First-principles data

Q: What does r²SCAN on r²SCAN+rVV10 geometries give for a surface Ti atom (bonded to 5 O, and to Cl of the adsorbate; 1.4 Å below the adsorbate-free surface's top heavy atom; one of 3 alike) beside the adsorbed product of the step HfCl4 → HfCl3* + Cl* on clean rutile TiO2(110) surface (adsorbate coverage of 0.87 per nm²) (remark: the product may have lower forms; less sure, as electrons probably drifted into a level that the hole pulls down)?
A: The Bader charge of Ti (with the core hole, counting its charge) is 2.08 e.

Q: What does LDA give for vacancy-compensated Sb-doped Pca2₁ Hf0.5Zr0.5O2, Sb on 12.5% of cation sites and vacancies on 3.12% of O sites (fully relaxed, one Hf14Zr14Sb4O62 SQS, lowest unconstrained polarization switching pathway found for 32 f.u.) (remark: not checked against measurements)?
A: The switching barrier is 27.6 meV per formula unit.

Task: estimate the DD-PBE0 on HSE06 geometries result for a H–N defect pair (H_{i}–N_{O}) in α-aluminum(III) oxide (R-3c) (charge +1, spin 1/2, about C1 symmetry, nucleus: N with 1 H at 1.03 Å and 4 Al at 1.93 to 2.22 Å, part of the defect and with the most spin).
Answer: isotropic ¹⁴N hyperfine coupling a 18.7 MHz, axial ¹⁴N hyperfine coupling b (A∥ = a + 2b) 36.7 MHz, quadrupole coupling eQVzz/h of ¹⁴N 5.12 MHz and net spin on the atom (in its Voronoi cell) 0.687 electrons

Task: estimate the HSE06 ΔSCF on r²SCAN geometries result for a Zn atom (neighbours O at 1.91, 1.92, 1.96 and 2.02 Å; nearest metal In at 3.08 Å) in amorphous In-Ga-Zn oxide (In:Ga:Zn = 3:1:2) (defect-free, quenched sample 5) (remark: not checked against measurements; a learned potential made the glass).
Answer: core-level Zn 2p binding-energy shift (relative to its element's mean in the defect-free film) -0.28 eV

Task: estimate the HSE06 result for a Sn–S defect pair (Sn_{Si}–S_{Si}) in diamond cubic elemental silicon (Fd-3m) (M_tot = 1 μ_B at q = +1, M_tot = 0 μ_B at q = 0) (remark: such values missed their lab check).
Answer: relaxation energy (charge +1, from the geometry of charge 0) 0.02 eV, Huang Rhys factor (charge +1, from the geometry of charge 0) 0.57, effective phonon energy (charge +1, along the +1/0 configuration coordinate) 31 meV, relaxation energy (charge 0, from the geometry of charge +1) 0.02 eV, Huang Rhys factor (charge 0, from the geometry of charge +1) 0.56 and effective phonon energy (charge 0, along the +1/0 configuration coordinate) 30 meV

Task: estimate the harmonic transition-state theory on optB88-vdW//rev-vdW-DF2 result for the reaction Mo(cyclo[CCHCHCHCHCH])* → Mo* + cyclo[CCHCHCHCHCH]* on Mo/N-terminated β-Mo2N(001) (remark: the same calculation in rev-vdW-DF2 missed its lab check on barriers).
Answer: log10 of the forward rate constant in s⁻¹ (200 °C) 5.2, log10 of the forward rate constant in s⁻¹ (300 °C) 6.6, log10 of the forward rate constant in s⁻¹ (400 °C) 7.6 and log10 of the backward rate constant in s⁻¹ (300 °C, per site at unit coverages) 7.7

Task: estimate the RPBE result for the Σ25 (710)[001] symmetric tilt grain boundary in bcc Mo (remark: not checked against measurements).
Answer: work of separation 4.44 J/m²

Task: estimate the ωB97M-V//ωB97X-D3(BJ) result for the gas-phase dissociation SiClBr2I⁺ → SiBr2I + Cl⁺ (remark: not checked against measurements).
Answer: dissociation energy at 0 K 7.76 eV

Task: estimate the r²SCAN+rVV10 result for cerium-doped Pca2_1 HfO2 (12.5% of cation sites) with the dopants filling neighbouring cation planes perpendicular to the polar c axis successively (no external stress, supercell composition Hf28Ce4O64).
Answer: mean Born effective charge of Ce 5.48 e, mean Born effective charge of Hf 5.27 e and mean Born effective charge of O -2.65 e

Task: estimate the B3LYP-D4/C-PCM with no outer waters result for [Sn(SO4)(OH)2(H2O)3](aq) (octahedral, singlet, ligand bound by 1 sulfuryl O; ligand, in any protonation state: sulfate).
Answer: bond length from Sn to the ligand's sulfuryl O 2.079 Å, bond length from Sn to hydroxide 1.995 Å, shortest bond length from Sn to water 2.179 Å and longest bond length from Sn to water 2.203 Å

Q: What does r²SCAN on r²SCAN+rVV10 geometries give for an In atom (in C2H7InNO; bonded to O and N, and to 2 O of the surface) of the adsorbed product of the step O-In(NMe2)2* + H2O → O-In(NMe2)(OH)* + HNMe2 (earlier: In(NMe2)3 monomer binds at O-H and loses NMe2 as HNMe2) on amorphous InGaZnO4 with a surface OH density of 6.9 nm⁻² (adsorbate coverage of 0.86 per nm²) (remark: one small patch, and a learned potential made the glass; the surface is metastable, as it has a lower form; the product may have lower forms)?
A: The Bader charge of In (ground state) is 1.79 e, the Bader charge of In (with the core hole, counting its charge) is 2.19 e and the adsorbate's gain of Bader electrons with the core hole (which overstates the charge transfer) is 0.34.

Q: What does ωB97X-D3(BJ) give for gaseous OsMe (name: methylosmium)?
A: The zero-point energy is 0.901 eV, the lowest harmonic wavenumber is 439 cm-1 and the highest harmonic wavenumber is 3120 cm-1.

Task: estimate the HSE06 result for an O interstitial (O_{i}) in wurtzite gallium mononitride (charge -1, spin 1/2, about Cs symmetry, nucleus: Ga with 4 N at 1.95 to 1.99 Å, 4.31 Å from the atom with the most spin, mean of 2 alike) (remark: this charge is never the stable one; the isotropic part lacks core polarization).
Answer: principal ⁶⁹Ga hyperfine value (smallest in size) -7.46 MHz, principal ⁶⁹Ga hyperfine value (middle in size) -9.87 MHz and principal ⁶⁹Ga hyperfine value (largest in size) -9.92 MHz

Task: estimate the HISS result for O_i in a-In-Ga-Zn-O (In:Ga:Zn = 3:1:1) (site with a peroxide configuration at q = 0, O–Ga = 1.89 Å and O–In = 2.23 Å on one O, O–Zn = 2.03 Å and O–In = 2.24 Å on the other) (remark: a learned potential made the glass; not checked against measurements, and a related check on crystals missed; a single hole may be bound too weakly; one site in one model).
Answer: transition level below conduction band (0/-1) 0.03 eV, transition level below conduction band (-1/-2) 1.46 eV, transition level above valence band (0/-1) 3.20 eV and transition level above valence band (-1/-2) 1.77 eV

Q: What does vdW-DF2 give for HNEt2 adsorbed on bare TiN(100) (associative (non-dissociative) adsorption at 0.86 nm⁻²) (remark: the same calculation in r2SCAN+rVV10 missed its lab check)?
A: The adsorption energy (negative if bound) is -0.90 eV.

Q: What does HSE06 give for a Si vacancy close to the Si(001)/SiO2 interface in model no. 3 (Si side of interface 2, 3.3 Å in, site bound to 4 Si) (remark: one site in one model)?
A: The net spin moment (charge state -1) is 1 μB, the shortest distance across the vacancy, Si-Si (charge state -1) is 2.53 Å and the largest Hirshfeld spin of one atom, on Si (charge state -1) is 0.24 μB.